HSE06 hybrid DFT gives Al5NAs4(010) in No. 8 (d_slab = 7.7 Å) a theoretical smallest direct gap of 1.992 eV.
HSE06 hybrid DFT predicts that the (010) surface of Cd4HgS3Se2 in Imm2 (10.5 Å film) has a theoretical smallest direct gap of 2.012 eV.
DFT-LDA predicts that a sheet of InSbSSe2 in P3m1 (3 layers) (remark: doubtful: the gap is so narrow that the bands may be crossed or inverted) has a theoretical smallest direct gap of 0.435 eV.
HISS gives the (100) surface of CsGaSe2 in C2/c (10.5 Å film) a theoretical smallest direct gap of 3.392 eV.
HSE12 predicts that the (010) surface of Ga5PSb4 in Imm2 (10.6 Å film) has a theoretical smallest direct gap of 1.449 eV.
r²SCAN+SOC predicts that SrPdTe(11-20) in No. 187 (d_slab = 4.6 Å) has a theoretical smallest direct gap of 1.424 eV.
HSE12s gives the (11-20) surface of CdHg4Se2Te3 in R3m (4.5 Å film) a theoretical smallest direct gap of 2.021 eV.
HSE06 hybrid DFT gives MgCu2SiS2Se2(110) in No. 42 (d_slab = 13.8 Å) a theoretical smallest direct gap of 2.362 eV.
DFT-LDA predicts that CdHgSeTe(11-20) in No. 160 (d_slab = 6.7 Å) has a theoretical smallest direct gap of 0.889 eV.
r²SCAN+rVV10 predicts that ordered FrBr0.4I0.6(110) in No. 12 (d_slab = 20.3 Å) has a theoretical smallest direct gap of 3.712 eV.
HSE06 hybrid DFT gives BeZn2SSe2 in Imm2 a theoretical smallest direct gap of 3.130 eV.
HISS gives a freestanding sheet of GaGeSe in No. 166 (2L) a theoretical smallest direct gap of 1.581 eV.
SCAN gives MgPbSSe(11-20) in No. 187 (d_slab = 4.0 Å) a theoretical smallest direct gap of 2.304 eV.
HSE06 hybrid DFT gives the (010) surface of Ga2Ge2O7 in P21/c (14.6 Å film) a theoretical smallest direct gap of 3.893 eV.
HISS gives In3As2Sb in Cmc21 a theoretical smallest direct gap of 0.382 eV and a hole mass (harmonic mean over directions) of 0.077 m_e.
HSE06 hybrid DFT predicts that HgZn2SSe2 in No. 8 has a theoretical smallest direct gap of 1.408 eV.